Simulation summary

| crystal | space group | case | functional | remark | result |
|---|---|---|---|---|---|
| Al₀.₂₅Ga₀.₇₅N coherently grown on (0001)-oriented GaN | - | N atom (bonded to 4 Ga at 1.95 to 2.08 Å; 3.0 Å from the defect's centre; 6.2 Å into the GaN from the interface at the N face (000-1) of GaN) at an N vacancy (charge -1; 6.2 Å into the GaN from the interface at the N face (000-1) of GaN) in a stack | HSE06 ΔSCF | atoms' shifts narrowly missed their lab check; one small model of the interface; the alloy is an ordered stand-in | N 1s BE shift (reference: mean line position inside defect-free GaN) -0.42 eV |
| polar Pca2₁ phase of Hf₀.₇₅Zr₀.₂₅O₂ with 6.25 cat.% Ca and compensating vacancies on 3.12% of O sites | - | no applied stress, one SQS realization with cell contents Hf₂₃Zr₇Ca₂O₆₂ | LDA | not checked against measurements | bulk modulus K (VRH) 222 GPa; arithmetic mean of the Voigt and Reuss shear moduli 102 GPa |
| rutile SnO₂, clean (110) surface | - | ordered monolayer of the thiol C12H23F3S (R-SH → RS* + H*, R = 12,12,12-trifluorododecyl, H* on a surface anion), areal density 2.33 nm⁻², 1-molecule supercell | BEEF-vdW on rev-vdW-DF2 geometries | not checked against measurements; sensitive to the slab's thickness | SAM formation energy per molecule vs the unfunctionalized surface and gas-phase precursor (negative if exothermic) -2.41 eV |
| bare Ni(111) surface | - | ordered monolayer of the carboxylic acid C12H24O2 (R-COOH → RCOO* + ½ H2, R = undecyl), areal density 4.81 nm⁻², 1-molecule supercell | BEEF-vdW on rev-vdW-DF2 geometries | this kind of calculation missed its lab check; such changes were mostly too negative | work-function modification Δϕ due to the coating -1.25 eV |
| CoSi₂ | Fm3̄m | F at a vacancy trap on the Co sublattice, F coordinated by 2 Si, vacancy formation energy included, F referenced to F₂ gas and removed Co to elemental Co | r2SCAN+rVV10 on rescaled r2SCAN geometries | not checked against measurements | solution energy E_sol excluding zero-point energy 0.07 eV; ZPE-corrected solution energy (ZPE from r2SCAN) 0.09 eV |
| reaction 4 Zn(C2H5)2(g) + WOF4(g) → W(s) + 4 Zn(C2H5)F(g) + 7/2 C2H4(g) + CO(g) + 3 H2(g) | - | - | ωB97M-V with measured sublimation enthalpies | this method missed its lab check | enthalpy change of the reaction at 298 K 3.47 eV |
| reaction Ru(dmbd)(CO)3* → Ru(CH3C(CH)C(CH2)CH3)(CO)3* + H* on Ru(10-15) precovered with 11.8 H per nm² | - | 1.69 nm² cell, dmbd: 2,3-dimethylbutadiene | r2SCAN+rVV10//rev-vdW-DF2 | the same calculation in rev-vdW-DF2 missed its lab check on clean surfaces' barriers | saddle-point energy with respect to the gaseous reactant -2.59 eV |
| SiH(OH)₂-SiH₃ + HF₂⁻ + NH₄⁺ (aqueous Si–Si cleavage, Si cluster model) | - | explicit solvation by 3 extra waters, 1 molar etchant in preassociated form, associative channel | r2SCAN-D4/SMD//B3LYP-D4 | this method missed its lab check; in ωB97M-V/SMD it lies below a neighboring minimum, so is no barrier from that side | free energy at 25 °C of the third activated complex (3 hydrogen transfers) with the separated reactants taken as zero 23.3 kJ mol⁻¹ |